{"compound": "rutile MgF2", "system": "(110) surface plane, d_slab = 13.1 Å", "method": "r2SCAN+D4", "ionization potential (IP) [eV]": 9.37}
{"compound": "tetragonal PdPt3Ni4Ge2Ti2", "space_group": "I4mm", "method": "PBEsol", "mean atomic volume [A^3/atom]": 13.8}